Computed values

GFN1-xTB (tight binding) predicts that Si2C3 in I-4m2, no. 119 (remark: doubtful) has a hole effective mass (harmonic mean over directions) of 0.950 m_e. LAK gives VTa3S10 in Pm, no. 6 a hole effective mass (harmonic mean over directions) of 1.558 m_e. DFT-PBE gives ordered In0.25Sc0.75N in P-6m2, no. 187 a hole effective mass (harmonic mean over directions) of 0.288 m_e. DFT-r2SCAN predicts that C5Si in P3m1, no. 156 ((0001) plane strained biaxially by -0.75%) has a hole effective mass (harmonic mean over directions) of 0.504 m_e, a ΔE vs. the undeformed cell of 2.229 meV per atom and an average in-plane stress (tensile positive) of -6.271 GPa. DFT-PBE gives MgCd3Se4 in Amm2 (+1.5% uniaxial strain along [100]) a hole effective mass (harmonic mean over directions) of 0.251 m_e, a ΔE vs. the undeformed cell of 0.848 meV per atom and a longitudinal stress in uniaxial tension (+) or compression (−) of 0.642 GPa. DFT-PBEsol predicts that ordered Sn0.5Ge0.25Si0.25O2 in Pm, no. 6 ((001) plane strained biaxially by -1.5%) has a hole effective mass (harmonic mean over directions) of 1.779 m_e, a ΔE vs. the undeformed cell of 4.632 meV per atom and an average in-plane stress (tensile positive) of -4.526 GPa. DFT-PBEsol predicts that CsRbAg4I6 in Amm2 (+2.4% uniaxial strain along [010]) (remark: doubtful) has a hole effective mass (harmonic mean over directions) of 0.878 m_e. GLLB-SC predicts that half-Heusler FeTaSb (under uniaxial strain of -1.5% in the [110] direction) (remark: doubtful) has a hole effective mass (harmonic mean over directions) of 1.044 m_e. DFT-r2SCAN predicts that GaAl2As3 in Cc has a hole effective mass (harmonic mean over directions) of 0.223 m_e. DFT-PBEsol predicts that Sr2ZrPbO6 in P4/mmm (remark: doubtful) has a hole effective mass (harmonic mean over directions) of 0.567 m_e. DFT-r2SCAN predicts that a sheet of GeS (-2.4% biaxial strain in its plane) has a hole effective mass (harmonic mean over directions) of 0.607 m_e, a ΔE vs. the undeformed cell of 9.069 meV per atom and an average in-plane stress (tensile positive) of -1.483 N/m. DFT-r2SCAN gives ordered In0.5Ga0.5AlO3 in Cm, no. 8 (remark: doubtful) a hole effective mass (harmonic mean over directions) of 4.255 m_e. r2SCAN+rVV10 predicts that MoSeTe in R3m, no. 160 has a hole effective mass (harmonic mean over directions) of 1.075 m_e. PBE+D3 predicts that ordered Zn0.5Cd0.5SiO3 in Cm, no. 8 ((010) plane strained biaxially by -1.5%) (remark: doubtful) has a hole effective mass (harmonic mean over directions) of 0.928 m_e. DFT-PBEsol gives YAlSi2O7 in C2 (remark: doubtful) a hole effective mass (harmonic mean over directions) of 2.674 m_e. revTPSS gives ordered In0.5GaAl0.5O3 in R3, no. 146 ((0001) plane strained biaxially by -2.4%) (remark: doubtful) a hole effective mass (harmonic mean over directions) of 2.412 m_e.